Computed values

DFT (r2SCAN) predicts that Sc<sub>5</sub>Au<sub>6</sub>Al intermetallic in Immm, orthorhombic has a ħω_p of 3.57 eV, an RMS Fermi velocity of 4.15 ×10⁵ m/s, a product of resistivity and mean free path of 17.6 ×10⁻¹⁶ Ω m², a minimum plasma energy ħω_p of 2.97 eV, a maximum plasma frequency of 4.44 eV and a resistivity–mean free path product along the best axis of 11.3 ×10⁻¹⁶ Ω m².
DFT (r2SCAN) predicts that CoPt<sub>6</sub>Zn intermetallic in P4/mmm, tetragonal has an absorptive part of the interband relative permittivity at 0.5 eV of 43, an absorptive part of the interband relative permittivity at 0.75 eV of 54, an absorptive part of the interband relative permittivity at 1 eV of 60, an absorptive part of the interband relative permittivity at 1.25 eV of 44, an absorptive part of the interband relative permittivity at 1.5 eV of 43 and an absorptive part of the interband relative permittivity at 2 eV of 27.